First-principles data

## Σ99 (771)[1-10] symmetric tilt grain boundary in diamond-cubic Ge
r²SCAN results
remark: a lower structure may exist; may depend on the cell's size
shortest Ge-Ge distance: 2.38 Å